First-principles data

- corundum (Al2O3), bismuth at the aluminum position, charge +2: DFT (r2SCAN) (remark: such values missed their lab check, which had only other elements) Al 2p XPS binding energy shift from the pristine host (initial-state approximation, one atom 2.9 Å away from the defect center) 1.13 eV, initial-state E_B(defective) − E_B(pristine) for Al 2p, averaged over 3 atoms 3.0 Å from the defect center 0.96 eV, initial-state E_B(defective) − E_B(pristine) for Al 2p, averaged over 2 atoms 3.3 Å from the defect center 0.76 eV